Calculated properties

According to LAK, ScTiN2 (R-3m) (remark: doubtful: it includes the strain energy of another functional's geometry) has a formation energy of -2.0 eV/atom.

According to PBEsol, In3AlAs2P2 (Cmm2) has a formation energy of -0.3 eV/atom.

At the SCAN level, CdMg5S4Te2 (P3m1) (remark: doubtful: it includes the strain energy of another functional's geometry) shows a formation energy of -1.2 eV/atom.

At the HSE06+D3(BJ) level, Ti2SnSSe5 (P3m1) shows a formation energy of -1.0 eV/atom.